{"formula": "Hf4C3", "sg": "Pm-3m", "case": "face: (3 1 1)", "xc": "r²SCAN", "surface energy of the lowest termination of (311) [J/m²]": 2.10}
{"formula": "spinel silver orthomolybdate", "case": "face: (3 1 1)", "xc": "r²SCAN+rVV10", "surface energy of the lowest termination of (311) [J/m²]": 0.80, "work function of the lowest termination of (311) [eV]": 4.76}